DFT results

Q: What does PBE+U give for Li5MnCo4O10 (lithium manganese cobalt oxide) [C2/m, monoclinic]?
A: The net moment is 0.2 μB per atom.

Q: What does DFT (PBE) give for iron monoaluminide (FeAl) [Pm-3m, cubic] ((001) biaxial strain, ε = -1.2%)?
A: The net moment is 0.4 μB per atom.

Task: estimate the PBE+D3(BJ) result for CrVS4 [P2/m] (-1.5% biaxial strain in the (001) plane).
Answer: net moment 0.0 μB per atom

Task: estimate the DFT (PBEsol) result for the Fe-Pd-Zn compound Fe2PdZn [P4/mmm, tetragonal] (remark: not the ground state).
Answer: net moment 0.0 μB per atom

Q: What does DFT (PBE) give for CsTiBr3 [P63/mmc] (+2% uniaxial strain along [1-100])?
A: The net moment is 0.3 μB per atom.

Q: What does hybrid DFT (HSE06) give for TiNbCrN3 (titanium niobium chromium nitride) [P3m1, trigonal]?
A: The net moment is 0.4 μB per atom.

Task: estimate the DFT (PBEsol) result for AuNi [P4/nmm].
Answer: net moment 0.2 μB per atom

Task: estimate the WC result for CoCu [P3m1] (+0.75% biaxial strain in the (0001) plane).
Answer: net moment 0.8 μB per atom

Task: estimate the DFT-LDA result for NbTi3Se8 [P-4m2] (at 1 GPa).
Answer: net moment 0.1 μB per atom

Q: What does HSEsol give for AuCrO2 (gold chromium oxide) [C2/m, monoclinic]?
A: The net moment is 0.0 μB per atom.

Task: estimate the DFT (PBE) result for the Mn-Fe-Pd-Ni compound MnFePdNi5 [P4/mmm, tetragonal] (remark: doubtful).
Answer: net moment 1.3 μB per atom

Task: estimate the DFT (PBEsol) result for Fe2PtPd3Ni2 [Pmm2] (+0.8% biaxial strain in the (001) plane).
Answer: net moment 1.1 μB per atom

Task: estimate the DFT (r2SCAN) result for CuV2O5 (copper vanadium oxide) [Cmcm, orthorhombic].
Answer: net moment 0.1 μB per atom

Q: What does DFT (PBE) give for AgFeC2O6 [R-3] (-3% uniaxial strain along [0001], other dimensions held) (remark: not the ground state)?
A: The net moment is 0.5 μB per atom.

Task: estimate the r²SCAN+rVV10 result for CoNiCu [C2].
Answer: net moment 0.8 μB per atom

Q: What does DFT (PBEsol) give for MnCoPd [I4mm] (remark: doubtful)?
A: The net moment is 1.5 μB per atom.